Computed values

A Zn atom (bonded to 4 O; 2.39 Å from the defect) (the higher in coupling of 2 such) at interstitial H (charge -1; as a hydroxyl; nearest metals Zn at 2.4 Å, Zn at 2.4 Å, Zn at 2.5 Å, In at 2.5 Å and In at 3.1 Å) in amorphous In-Zn oxide (In:Zn = 5:1) was studied in HSE06 on r2SCAN geometries (remark: such values missed their lab check; a learned potential made the glass; metals trap two of the electrons, and in HSE06 such forms are almost never as stable as charge +1; includes a lasting rearrangement of the glass), where its quadrupole coupling C_Q of ⁶⁷Zn equals 35.9 MHz.
Within RPBE//r2SCAN+rVV10, the Nb(110) surface carrying 6.5 adsorbed iodine atoms per nm², with no termination before adsorption (0.92 nm² surface cell) (remark: r2SCAN+rVV10 missed its lab check on level shifts) is found to have a work function of 3.65 eV and a change in work function from the unmodified surface of -0.73 eV.